Simulation summary

TiMnFeSb (F-43m) / r2SCAN / DOS at EF 0.88 per eV per atom
CrCo5Pt6 (Immm) / r2SCAN / DOS at EF 0.68 per eV per atom
Ge2 Mg1 (R-3m) / r2SCAN / DOS at EF 0.25 per eV per atom
Cu2MgSbSe4 (I-42m) / r²SCAN+rVV10 / DOS at EF 0.44 per eV per atom
Ba1 Ga2 Ge1 Mn1 (P4/mmm) / r2SCAN / DOS at EF 0.32 per eV per atom
Ir4 Ni1 Ru1 (Pmmm) / r2SCAN / DOS at EF 0.98 per eV per atom
Mo1 Ru1 Si1 (Pnma) / r2SCAN / DOS at EF 0.50 per eV per atom
Ni2CuGa2 (P4/mbm) / r2SCAN / DOS at EF 0.41 per eV per atom
Cu2 Pd7 Sr3 (R-3m) / r2SCAN / DOS at EF 0.35 per eV per atom
Ag1 Ge2 Pd5 (Immm) / r2SCAN / DOS at EF 0.34 per eV per atom
Co3 Fe4 (R-3m) / r2SCAN / DOS at EF 0.47 per eV per atom
Ta1 Ti8 (I4/mmm) / r2SCAN / DOS at EF 1.47 per eV per atom
Eu2 F8 K1 (C2/m) / r2SCAN / DOS at EF 0.82 per eV per atom
Ba3 Bi2 Cd1 O9 (P-3m1) / r2SCAN / DOS at EF 0.089 per eV per atom
Cu3 Pt1 Rh1 (C2/m) / r2SCAN / DOS at EF 0.61 per eV per atom
Cu3 Si1 (Cmcm) / r2SCAN / DOS at EF 0.25 per eV per atom
Ba2ZnGa3Sn4 (P-4m2) / r2SCAN / DOS at EF 0.23 per eV per atom
P2 Ru3 Si1 Zr3 (P-62m) / r2SCAN / DOS at EF 0.47 per eV per atom
Ag1 As2 Sc1 (P4/nmm) / r2SCAN / DOS at EF 0.25 per eV per atom
Ni3C (R-3c) / r2SCAN / DOS at EF 0.67 per eV per atom
La6 Pd5 Pt1 (Immm) / r2SCAN / DOS at EF 0.78 per eV per atom
B1 Hf4 N3 (Pm-3m) / r2SCAN / DOS at EF 0.26 per eV per atom
Ir3 La6 Se1 (P2_1/m) / r2SCAN / DOS at EF 0.61 per eV per atom
Au4 Ca3 In4 (Immm) / r2SCAN / DOS at EF 0.43 per eV per atom